Computed values

Formula; Space group; System; Method; Remark; Work function [eV]
Ti₂STe₃; Pm; freestanding sheet, 2-layer-thick film; rVV10; doubtful; 5.08
HfRhCuZn; F-43m; (110) surface, 8.7 Å film; GGA-PBEsol; -; 4.49
(001)-oriented Rb₂TcBr₂I₄ surface; C2/m; d_slab = 12.6 Å; r²SCAN; -; 5.35
AuCu2Zn; -; (110) film, about 9 Å thick ({101} on the underlying tetragonal axes), with Hg for the outermost Au; GGA-PBEsol; doubtful; 4.74